AgCu4NiSn2 [Pm, No. 6]; PBEsol; E_form: -0.02 eV/atom
Ag5CuSn6 [P-3m1, No. 164], (0001) plane strained biaxially by -1.5%, remaining dimensions unchanged; CHGNet 0.3.0 (machine-learned potential); E(ε) − E(0): 4.100 meV per atom; ⟨σ∥⟩ (tension positive): -1.859 GPa
ordered Al0.5Ga0.5F3 [R-3, No. 148], biaxially strained by +1.5% in the (0001) plane; HSE06@PBE; calculated minimum vertical band gap: 7.973 eV
Zr5CAs4 [R-3m, No. 166], at a pressure of 6 GPa; LDA; N(E) within ~0.2 eV of EF: 0.413 states/eV per atom
K2Be2AsBi [P-6m2, No. 187]; PBEsol (remark: doubtful: the gap is so narrow that the bands may be inverted); electron band mass: 0.14 m_0
Bi2WO6 [Cmce], +1% uniaxial strain along [001]; PBEsol (remark: doubtful); electron band mass: 0.31 m_0
ordered ZnS0.5Se0.5 [P3m1, No. 156], (0001) plane strained biaxially by +2%, remaining dimensions unchanged; HSE06; calculated minimum vertical band gap: 2.428 eV
SnBiSbTe4, ultrathin sheet, under an in-plane biaxial strain of -1.5%; WC; electron affinity (EA): 4.13 eV
As3SbSe3Te3 [Pm]; PBE+D3(BJ); density ρ: 6.208 g/cm³; mean distance to the closest neighbouring atom: 2.718 Å; lattice parameter a: 6.941 Å; cell length b: 3.976 Å; unit-cell edge length c: 9.649 Å; conventional unit cell angle β: 103.9 °
ordered Sc0.8Ga0.2N [R-3m, No. 166], lattice fixed to that of Sc4InN5; PBEsol; calculated minimum vertical band gap: 1.316 eV
KCr3Si2O9 [Cmcm, No. 63]; PBE+U; E_form: -2.71 eV/atom
Ag2NiSn [Pm, No. 6]; PBEsol; density ρ: 10.01 g/cm³; mean distance to the closest neighbouring atom: 2.692 Å; lattice parameter a: 5.183 Å; cell length b: 4.442 Å; unit-cell edge length c: 5.668 Å; conventional unit cell angle β: 90.09 °